With mBJ, we obtain for Sn2SiGeO8 (Pmmm) an electron effective mass of 0.31 m₀.